DFT results

Cd2ZnS2Se [P3m1], at 3 GPa | Stillinger-Weber (force field) (remark: without LO-TO splitting) | maximum zone-center phonon frequency (no LO-TO splitting): 439 cm^-1
CdTa₂O₆ (cadmium metatantalate) [C2/m] | MACE-MPA-0 (machine-learned potential) (remark: without LO-TO splitting) | maximum zone-center phonon frequency (no LO-TO splitting): 809 cm^-1
Li₃CoC₄ [Immm] | DFT (PBEsol) (remark: without LO-TO splitting) | maximum zone-center phonon frequency (no LO-TO splitting): 1758 cm^-1
Y3Pt4As4 [Immm] | PET-OMat-S (machine-learned potential) (remark: without LO-TO splitting) | maximum zone-center phonon frequency (no LO-TO splitting): 263 cm^-1
Bi₄SSe₅ [C2/m] | PET-OMat-S (machine-learned potential) (remark: without LO-TO splitting) | maximum zone-center phonon frequency (no LO-TO splitting): 197 cm^-1
Hf4ZrS8Te2 [P3m1] | r2SCAN+rVV10 (remark: without LO-TO splitting) | maximum zone-center phonon frequency (no LO-TO splitting): 329 cm^-1
Pd₆Au₅Ag [P2/m] | EAM (force field) (remark: without LO-TO splitting) | maximum zone-center phonon frequency (no LO-TO splitting): 180 cm^-1
Mg2WN3 [C2/c] | DFT (PBEsol) (remark: without LO-TO splitting) | maximum zone-center phonon frequency (no LO-TO splitting): 807 cm^-1
Ge5Si3C6 [Cm] | PET-OMat-S (machine-learned potential) (remark: without LO-TO splitting) | maximum zone-center phonon frequency (no LO-TO splitting): 896 cm^-1
AgAl₅ [P-3m1] | PET-OMat-S (machine-learned potential) (remark: without LO-TO splitting) | maximum zone-center phonon frequency (no LO-TO splitting): 315 cm^-1
CdHg₄Se₂Te₃ [I-4m2] | DFT-LDA (remark: without LO-TO splitting) | maximum zone-center phonon frequency (no LO-TO splitting): 186 cm^-1
BaAgCu2 [R-3m] | HSE06 hybrid DFT (remark: without LO-TO splitting) | maximum zone-center phonon frequency (no LO-TO splitting): 171 cm^-1
alpha-arsenic, ε_[1-100] = -2%, uniaxial | r2SCAN+D3(BJ) (remark: without LO-TO splitting) | maximum zone-center phonon frequency (no LO-TO splitting): 266 cm^-1 [experimental value: unstrained As (A7, R-3m): highest zone-centre phonon 257 cm⁻¹ (A1g mode, approximate, Raman spectroscopy)]
CuPt₃Au₃In₃ [P3m1] | PET-OMat-S (machine-learned potential) (remark: without LO-TO splitting) | maximum zone-center phonon frequency (no LO-TO splitting): 182 cm^-1
CaCuZnGe₂ [I-4m2] | DFT (PBEsol) (remark: without LO-TO splitting) | maximum zone-center phonon frequency (no LO-TO splitting): 257 cm^-1
CdHg₄SeTe₄ [Imm2] | SevenNet-l3i5 (machine-learned potential) (remark: without LO-TO splitting) | maximum zone-center phonon frequency (no LO-TO splitting): 151 cm^-1